Simulation summary

SCAN predicts that tetragonal Cs2SnCl2At2 (#139) has a heat of formation of -1.57 eV per atom.
hybrid DFT (HSE06) predicts that tetragonal Cd2Zn3Se5 (#119) has an average volume per atom of 25.4 Å³ per atom.
DFT-PBEsol gives trigonal Nb2CuCS2 (#156) a second-order elastic constant C33 of 316.8 GPa, a second-order elastic constant C44 of 71.17 GPa, a polycrystalline Poisson's ratio ν (Hill average) of 0.301, a polycrystalline longitudinal sound velocity of 6.669 km/s, a transverse sound velocity vt of the polycrystalline aggregate of 3.556 km/s and an elastic Debye temperature θD of 487.7 K.
DFT-PBEsol gives rhombohedral Pt2NiRu3 (#160) an average volume per atom of 16.0 Å³ per atom.
hybrid DFT (HSE06) predicts that monoclinic AgZnBi (#12) has a lowest optical-branch frequency at the BZ center (negative for an imaginary mode) of 38.47 1/cm.
DFT-PBEsol predicts that cubic K3TeF (#221) has a CBM effective mass of 0.26 m_0.
r²SCAN+D3(BJ) gives hexagonal Te2Se (#186) (under uniaxial strain of +1.5% in the [0001] direction) a calculated lowest direct bandgap of 0.690 eV.
DFT-PBEsol gives tetragonal Y2Zn2In (#127) a heat of formation of -0.47 eV per atom.